Formula & Symmetry & Functional & V/N [Å³ per atom] \\
\hline
orthorhombic Zr₂PtSi₂ & Immm & OFR2 & 16.7 \\